DFT results

Crystal	Symmetry	Case	Method	Remark	Result
Ru(0001) with a quarter monolayer of atomic oxygen adsorbed at hcp hollows in a (2×2) arrangement	-	B atom (bonded to 4 H and B) of intact adsorbed B2H6, adsorbed at a surface density of 0.99 × 10¹⁴ per cm²	r2SCAN ΔSCF on r2SCAN+rVV10 geometries	not checked against measurements; at best metastable, as a reacted form is lower	B 1s core-level shift relative to B bonded to 4 H and one B in gas-phase B2H6 after adding the work function of the adsorbate-free surface -2.36 eV; initial-state component of the B 1s binding-energy shift with respect to B bonded to 4 H and another B in the free B2H6 molecule (vacuum-referenced by adding the adsorbate-free surface's work function) 0.61 eV; screening contribution to the B 1s binding energy shift with respect to B bound to 4 H and B in gaseous B2H6 (adsorbate-free surface work function added) -2.97 eV
4H-carborundum	-	B_C–F_C pair, 4H polytype, charge +2, on the C site with 4 Si at 1.89 Å and the C site with 4 Si at 1.88 to 1.90 Å, atom: B with 4 Si at 1.84 to 1.97 Å, part of the defect	r2SCAN ΔSCF	such values missed their lab check, which had only other elements	B 1s core-level shift with respect to B_Si in the -1 charge state -2.32 eV; B 1s initial-state CLS vs. B_Si (q = -1) -2.06 eV; B 1s XPS shift due to final-state effects (referenced to boron substituting for silicon in the -1 charge state) -0.26 eV
NiSi(010) (clean surface, Pnma indexing, b = shortest axis)	-	B atom (in BCl2; bonded to 2 Cl, and to 2 Si of the surface) of reacted BCl3 (split into BCl2 (on Ni and Si) and Cl (on Si)), adsorbed at a surface density of 0.89 × 10¹⁴ per cm²	PBEsol ΔSCF on r2SCAN+rVV10 geometries	not checked against measurements; the thin slab distorts; the surface is metastable, as it has a lower form; other products may be lower	shift in B 1s core ionisation energy (binding energy plus adsorbate-free surface work function) relative to boron attached to 3 Cl in BCl3 gas -5.43 eV
hexagonal boron nitride	-	B_N defect, at the measured lattice, charge 0, atom: B with 3 B at 1.60 Å, part of the defect	HSE06 ΔSCF on r2SCAN geometries	such values missed their lab check, which had only other elements	B 1s core-level binding energy shift from the defect-free crystal -3.69 eV
sinoite (disilicon dinitride oxide)	-	B_Si–H_i pair, charge 0, atom: B with 3 N at 1.48 to 1.49 Å, part of the defect	r2SCAN ΔSCF	such values missed their lab check, which had only other elements	B 1s core-level shift with respect to B_Si in the -1 charge state 0.39 eV; B 1s initial-state CLS vs. B_Si (q = -1) 0.54 eV; B 1s XPS shift due to final-state effects (referenced to boron substituting for silicon in the -1 charge state) -0.15 eV
α-quartz silicon(IV) oxide	P3_221, No. 154	B_i defect, charge +3, atom: B with 4 O at 1.50 to 1.51 Å, part of the defect	PBEsol ΔSCF on r2SCAN geometries	such values missed their lab check, which had only other elements	B 1s core-level shift with respect to B_Si in the -1 charge state 6.91 eV
bare alpha-Al2O3 (0001)	-	B atom (bonded to 3 F, and to O of the surface) of intact adsorbed BF3, adsorbed at a surface density of 0.73 × 10¹⁴ per cm²	HSE06 ΔSCF on r2SCAN+rVV10 geometries	not checked against measurements; partly dissociated, with a bond stretched by over 18%	B 1s XPS peak shift in binding energy, referenced to B with 3 bonded F neighbours in BF3 vapour -3.27 eV
amorphous InGaZnO4 with 6.9 OH per nm²	-	B atom (bonded to 3 F, and to O of the surface) of intact adsorbed BF3, coverage 0.86 per nm²	r2SCAN ΔSCF on r2SCAN+rVV10 geometries	not checked against measurements; one small patch, and a learned potential made the glass; the surface is metastable, as it has a lower form; partly dissociated, with a bond stretched by over 18%; a bond of the surface opens	B 1s XPS peak shift in binding energy, referenced to B with 3 bonded F neighbours in BF3 vapour -4.11 eV; B 1s BE shift, initial-state part (reference: B bonded to 3 F in gas-phase BF3) -1.74 eV; screening term in ΔEB(B 1s) relative to B bound to 3 F in BF3(g) -2.37 eV
diamond cubic elemental silicon	-	B_Si–Ge_Si pair, charge -1, atom: B with 3 Si at 2.07 Å and 1 Ge at 2.15 Å, part of the defect	r2SCAN ΔSCF	such values missed their lab check, which had only other elements; one k-point can split like atoms by about 0.3 eV	B 1s core-level shift with respect to B_Si in the -1 charge state 0.08 eV; B 1s initial-state CLS vs. B_Si (q = -1) 0.12 eV; B 1s XPS shift due to final-state effects (referenced to boron substituting for silicon in the -1 charge state) -0.04 eV
cubic diamond (carbon)	-	B_i defect, charge +1, atom: B with 3 C at 1.32 to 1.46 Å, part of the defect	PBEsol ΔSCF on r2SCAN geometries	such values missed their lab check, which had only other elements; less sure, as charge may have moved towards the hole	B 1s core-level shift with respect to B_C in the -1 charge state 3.61 eV
zinc-blende GaAs	F-43m	B on Ga's site next to O on As's site, charge +1, atom: B with 1 O at 1.32 Å and 2 As at 2.15 Å, part of the defect	PBEsol ΔSCF on r2SCAN geometries	such values missed their lab check, which had only other elements; one k-point can split like atoms by about 0.3 eV	B 1s core-level shift with respect to B_Ga in the 0 charge state 0.73 eV
bare Co(0001)	-	B atom (in BCl; bonded to Cl, and to 3 Co of the surface) of reacted BCl3 (split into BCl (on Co) and 2 × Cl (on Co)), coverage 1.19 per nm²	PBEsol ΔSCF on r2SCAN+rVV10 geometries	not checked against measurements; other products may be lower	shift in B 1s core ionisation energy (binding energy plus adsorbate-free surface work function) relative to boron attached to 3 Cl in BCl3 gas -5.50 eV
bare W(110)	-	B atom (in BH2; bonded to 2 H, and to 4 W of the surface) of reacted B2H6 (split into BH3 (on W), BH2 (on W) and H (on W)), coverage 0.88 per nm²	r2SCAN ΔSCF on r2SCAN+rVV10 geometries	not checked against measurements; other products may be lower	B 1s core-level shift relative to B bonded to 4 H and one B in gas-phase B2H6 after adding the work function of the adsorbate-free surface -3.69 eV; initial-state component of the B 1s binding-energy shift with respect to B bonded to 4 H and another B in the free B2H6 molecule (vacuum-referenced by adding the adsorbate-free surface's work function) 0.50 eV; screening contribution to the B 1s binding energy shift with respect to B bound to 4 H and B in gaseous B2H6 (adsorbate-free surface work function added) -4.19 eV
clean (110) surface of RuAl	-	B atom (in B2H4; bonded to 3 H and B, and to Ru of the surface) of reacted B2H6 (split into B2H4 (on Ru) and 2 × H (on Ru)), adsorbed at a surface density of 1.00 × 10¹⁴ per cm²	r2SCAN ΔSCF on r2SCAN+rVV10 geometries	not checked against measurements; other products may be lower	B 1s core-level shift relative to B bonded to 4 H and one B in gas-phase B2H6 after adding the work function of the adsorbate-free surface -3.89 eV; initial-state component of the B 1s binding-energy shift with respect to B bonded to 4 H and another B in the free B2H6 molecule (vacuum-referenced by adding the adsorbate-free surface's work function) -0.53 eV; screening contribution to the B 1s binding energy shift with respect to B bound to 4 H and B in gaseous B2H6 (adsorbate-free surface work function added) -3.36 eV
clean Mo(110)	-	B atom (bonded to 3 F, and to 3 Mo of the surface) of intact adsorbed BF3, adsorbed at a surface density of 0.89 × 10¹⁴ per cm²	PBEsol ΔSCF on r2SCAN+rVV10 geometries	not checked against measurements	shift in B 1s core ionisation energy (binding energy plus adsorbate-free surface work function) relative to boron attached to 3 F in BF3 gas -5.20 eV
clean (-111) face of ZrO2 in the monoclinic phase	-	B atom (in B2H6; bonded to 3 H, and to O of the surface) of reacted B2H6 (rearranged), adsorbed at a surface density of 0.75 × 10¹⁴ per cm²	HSE06 ΔSCF on r2SCAN+rVV10 geometries	not checked against measurements; other products may be lower	BE(B 1s) − BE(B 1s, B bonded to 4 H and B in B2H6 gas) -1.25 eV